Computed values

Q: What does r²SCAN+rVV10 give for a freestanding HfO2 membrane with (100) faces and 7 cation layers, derived from the tetragonal P42/nmc polymorph (indexed on a 3.6 × 3.6 × 5.2 Å cell, bare) (remark: the same calculation in HSE06 missed its lab check; the k-mesh can miss a band edge)?
A: The ionization energy from the bulk VBM averaged over both surfaces is 6.19 eV.

Task: estimate the HSE06 on r²SCAN+rVV10 geometries result for a substrate-free ZrO2 film with a thickness of 5 cation layers, cut parallel to the (100) plane of the polar Pca21 crystal (polar axis c, bare) (remark: this method missed its lab check; it may have no barrier to the lower form; only metastable; the k-mesh can miss a band edge).
Answer: ionization energy from the bulk VBM averaged over both surfaces 8.52 eV